First-principles data

We ran DFT-r2SCAN on a neutral missing molybdenum atom (next to 4 Se and 2 Te) in orthorhombic MoTaSe<sub>3</sub>Te (Pmm2) (24-atom supercell, referenced to the pure elements) (remark: doubtful: it includes the strain energy of another functional's geometry) and found that its defect formation energy is 2.66 eV.